Calculations on the calcium palladium germanide CaPd3Ge2 (space group P6_3/mmc) with r2SCAN meta-GGA yield a cell parameter a of 4.343 Å and a cell length c of 13.15 Å.